DFT results

Calculations on MnV4O5 (C2/m) with HSE06 yield a computed min. direct gap of 2.78 eV, a density of 5.60 g/cm^3 and an energy relative to competing phases of 34 meV atom⁻¹.